| crystal | symmetry | case | functional | theoretical electronic band gap [eV] | experiment |
|---|---|---|---|---|---|
| tetragonal Ti2Cu3 | I4/mmm, tetragonal | biaxially strained by -0.5% in the (001) plane | HISS | 0.0 | - |
| rhombohedral BaGeO3 | R-3m, rhombohedral | same cell size and shape as BaSiO3 | DSH | 6.3 | - |
| tetragonal MgGeP2 | I-42d, tetragonal | at 1.5 GPa | DD-RSH-CAM | 2.1 | MgGeP2 (sphalerite, F-43m) at ambient pressure: band gap 2.0 eV |
| orthorhombic Y2ScZn6Al6 | Fmmm, orthorhombic | +1.2% strain applied along the [001] axis | HISS | 0.0 | - |
| tetragonal ordered In0.4Ga0.2Al0.4N | I-4m2, tetragonal | - | vdW-DF-cx | 1.1 | - |
| HfZrSnS6 | R-3 | - | HSE06 | 1.2 | - |
| trigonal VHfS2Se2 | P-3m1, trigonal | - | r²SCAN | 0.0 | - |
| hexagonal BaAl2O4 | P6322, hexagonal | +1.2% strain applied along the [0001] axis | r²SCAN | 4.6 | unstrained BaAl2O4 (P63): band gap 5.8 eV (approximate) |